DFT results

Al2ZnNi2 (P-3m1), neutral nickel vacancy defect, 30-atom simulation cell by r2SCAN meta-GGA → average DOS within approximately ±0.4 eV of the Fermi level 0.399 states/eV per atom